{"compound": "KNdO2", "space_group": "R-3m", "method": "r²SCANh", "volume per atom [Å³/atom]": 17.7}
{"compound": "wurtzite-derived Zn₂PN₃", "method": "optB86b-vdW", "volume per atom [Å³/atom]": 10.6}
{"compound": "YSb₃Te₆", "space_group": "P2₁/m, #11", "method": "r²SCAN+rVV10", "heat of formation [eV per atom]": -0.48}
{"compound": "Bi₃SbSe₆ (100) surface", "space_group": "P2₁/m, #11", "method": "r²SCAN+rVV10", "surface energy γ [J/m^2]": 0.24}
{"compound": "Mn₂FeTaO₆", "space_group": "R3, #146", "method": "r²SCAN+U", "largest local moment [μ_B]": 4.15, "volume magnetization μ0M [T]": 0.51, "E(lowest non-FM order) − E(FM) [meV per magnetic atom]": -114}
{"compound": "Sr₃Pd₂Au₃", "space_group": "Cmcm, #63", "method": "DFT-r2SCAN", "volume per atom [Å³/atom]": 25.9}
{"compound": "ZnTa₂O₆", "space_group": "P4₂/mnm, #136", "method": "r²SCAN+rVV10", "heat of formation [eV per atom]": -2.83}
{"compound": "ordered Mg₀.₄Cd₀.₂Zn₀.₄S", "space_group": "Cmc2₁, #36", "method": "DFT-r2SCAN", "volume per atom [Å³/atom]": 21.9}